Computed values

compound, system, theory, remark, result
Al(C2H5)3 adsorbed on Al-terminated γ-TiAl(110) precovered with 17.5 Al per nm², 1.37 nm² cell, RPBE//rev-vdW-DF2, the same calculation in rev-vdW-DF2 missed its lab check on clean surfaces, "adsorption energy, with more negative values meaning stronger binding 0.09 eV"
Si₂H₆ on Si-terminated Mo₃Si(110) with a preadsorbed N(CH₃)₂ density of 3.7 × 10¹⁴ cm⁻², 1.35 nm² cell, RPBE//rev-vdW-DF2, "the same calculation in rev-vdW-DF2 missed its lab check on clean surfaces; the layer rearranges into a higher form than its reference, and a lower one may exist; an adsorbate has partly split; an adsorbed state may be short-lived; the search may have missed a lower arrangement of the layer", "adsorption energy, with more negative values meaning stronger binding -0.39 eV; adsorption energy difference from the bare surface (positive if weaker) 0.43 eV"
GaEt3 adsorbed on bare monoclinic HfO2(001), "coverage 0.95 per nm², intact", r2SCAN+rVV10, "not checked against measurements; the surface is metastable, as it has a lower form", E_ad (negative values indicate attraction to the surface) -1.96 eV
adsorbed AlH₃(N(CH₃)₃) on Mo(110) bearing 5.3 preadsorbed I per nm², 1.12 nm² cell, r2SCAN+rVV10//rev-vdW-DF2, the same calculation in rev-vdW-DF2 missed its lab check on clean surfaces; it may split as it lands, "adsorption energy, with more negative values meaning stronger binding -2.76 eV"
MoF₅(ads) on Si-terminated t-MoSi₂(112) (F precoverage = 14.5 nm⁻²), 1.24 nm² cell, RPBE//rev-vdW-DF2, the same calculation in rev-vdW-DF2 missed its lab check on clean surfaces; the surface itself rearranges; the layer rearranges into a lower form than its reference; an adsorbed state may be short-lived; it may split as it lands; the layer has a lower arrangement that the search missed; may include a further rebuilding of the surface, "adsorption energy, with more negative values meaning stronger binding 0.09 eV"
CH2CCH2 adsorbed on Ni-terminated δ-Ni2Si(100) (axes b < a < c) precovered with 1.9 Cl per nm², 1.05 nm² cell, rev-vdW-DF2, "this method missed its lab check on clean surfaces; the layer rearranges into a higher form than its reference, and a lower one may exist", "adsorption energy, with more negative values meaning stronger binding -1.48 eV; adsorption energy difference from the bare surface (positive if weaker) 0.27 eV"
H₂ adsorbed on the mixed aluminum/cobalt-terminated (110) face of CoAl already covered with 3.3 N(CH₃)₂ species per square nanometer, 0.91 nm² cell, rev-vdW-DF2, this method missed its lab check on clean surfaces, "adsorption energy, with more negative values meaning stronger binding -0.09 eV"
W(CO)₆ adsorbed on the hydroxylated (010) surface of β-Ga₂O₃ bearing 5.8 terminal OH/nm² and 5.8 bridging OH/nm², "coverage 0.73 per nm², intact", r2SCAN+rVV10, not checked against measurements, E_ad (negative values indicate attraction to the surface) -0.78 eV
"SiMe4 adsorbed on Ge(100)-(2×1), with one OH and one H on each dimer, and every OH on the same side of the row", "coverage 0.78 per nm², intact", HSE06-D3//r2SCAN+rVV10, not checked against measurements, E_ad (negative values indicate attraction to the surface) -0.45 eV
"Pt(MeCp)Me3 adsorbed on bare Si(100), with buckled dimers (p(2×2))", "coverage 0.85 per nm², intact", HSE06-D3//r2SCAN+rVV10, "the same calculation in r2SCAN+rVV10 missed its lab check; partly dissociated, with a bond stretched by over 18%; at best metastable, as a reacted form is lower in r2SCAN+rVV10", E_ad (negative values indicate attraction to the surface) -3.14 eV
CO adsorbed on Si-terminated ZrSi2(021) (axes c < a < b), -, rev-vdW-DF2, this method missed its lab check, "adsorption energy, with more negative values meaning stronger binding -1.13 eV; formation energy w.r.t. CH₄(g) + H₂O(g) + H₂(g) 1.62 eV"
Al(N(CH3)2)3 adsorbed on Al/Sc-terminated Al3Sc(111) precovered with 2.0 Me-amd per nm², "2.03 nm² cell, Me-amd: N,N'-dimethylacetamidinate", rev-vdW-DF2, this method missed its lab check on clean surfaces, "adsorption energy, with more negative values meaning stronger binding -1.56 eV; adsorption energy difference from the bare surface (positive if weaker) 0.47 eV"
"hexafluoroacetylacetone (enol) adsorbed on hydroxylated wurtzite ZnO(0001), with 5.6 bridging OH per nm²", "coverage 0.92 per nm², intact", RPBE-D3//r2SCAN+rVV10, not checked against measurements; the slab has an unscreened polarization field; a bond of the surface opens, E_ad (negative values indicate attraction to the surface) -1.98 eV
NH₂ on fluorinated cubic bixbyite Y₂O₃(111) at 9.3 F nm⁻², "coverage 0.52 per nm², intact", r2SCAN+rVV10, not checked against measurements; one of several forms of this termination, E_ad (negative values indicate attraction to the surface) -0.83 eV
CH₃CH(CH₃)OH adsorbed on (111)-oriented iridium after prior adsorption of 1.9 C₅H₅ groups per nm², 1.61 nm² cell, RPBE//rev-vdW-DF2, the same calculation in rev-vdW-DF2 missed its lab check on clean surfaces; the layer has a lower arrangement that the search missed, "adsorption energy, with more negative values meaning stronger binding 0.37 eV"
single Cl atom on NiAl(110) (Al/Ni termination) with 3.2 preadsorbed CH₃CH(CH₂)CH₃ per nm², 0.94 nm² cell, rev-vdW-DF2, this method missed its lab check on clean surfaces, "adsorption energy, with more negative values meaning stronger binding -3.53 eV; adsorption energy difference from the bare surface (positive if weaker) -0.21 eV"
"WF₆ adsorbed on GaAs(100)-(2×2), ending in As dimers with one H each", "coverage 0.78 per nm², intact", r2SCAN+rVV10, not checked against measurements, E_ad (negative values indicate attraction to the surface) -0.40 eV
CoCp(CO)2 adsorbed on Si-terminated CoSi2(111) precovered with 2.7 N(CH3)2 per nm², 1.49 nm² cell, optB88-vdW//rev-vdW-DF2, the same calculation in rev-vdW-DF2 missed its lab check on clean surfaces, "adsorption energy, with more negative values meaning stronger binding -1.32 eV; adsorption energy difference from the bare surface (positive if weaker) 0.00 eV"
Rh(acac)(cod) adsorbed on Rh(211) precovered with 7.9 O per nm², "1.78 nm² cell, acac: acetylacetonate, cod: 1,5-cyclooctadiene", RPBE//rev-vdW-DF2, the same calculation in rev-vdW-DF2 missed its lab check on clean surfaces; the surface itself rearranges, "adsorption energy, with more negative values meaning stronger binding 0.43 eV"
N₂H₄ on the (101) surface of α-cristobalite SiO₂ carrying 4.9 F atoms per nm², "coverage 0.61 per nm², intact", rev-vdW-DF2//r2SCAN+rVV10, not checked against measurements, E_ad (negative values indicate attraction to the surface) -0.49 eV
"SiH2(NEt2)2 adsorbed on W(110), with half a layer of O in threefold hollows (2×1)", "coverage 0.59 per nm², intact", rev-vdW-DF2, "not checked against measurements; at best metastable, as a reacted form is lower in r2SCAN+rVV10", E_ad (negative values indicate attraction to the surface) -1.48 eV
"RuCp2 adsorbed on fluorinated α-Al2O3(0001), with 5.1 terminal F and 5.1 bridging F per nm²", "coverage 0.73 per nm², intact", r2SCAN+rVV10, not checked against measurements; a bond of the surface opens, E_ad (negative values indicate attraction to the surface) -1.22 eV
Ta(CH₃)₃Cl₂ on Si-terminated TaSi₂(101̄2) with a preadsorbed CH₃ density of 6.5 × 10¹⁴ cm⁻², 1.53 nm² cell, r2SCAN+rVV10//rev-vdW-DF2, the same calculation in rev-vdW-DF2 missed its lab check on clean surfaces; the surface itself rearranges, "adsorption energy, with more negative values meaning stronger binding -0.58 eV"
Ru(Me-amd)2(CO)2 adsorbed on Ru(0001) precovered with 15.7 Zn per nm², "1.59 nm² cell, Me-amd: N,N'-dimethylacetamidinate", optB88-vdW//rev-vdW-DF2, the same calculation in rev-vdW-DF2 missed its lab check on clean surfaces, "adsorption energy, with more negative values meaning stronger binding -0.79 eV"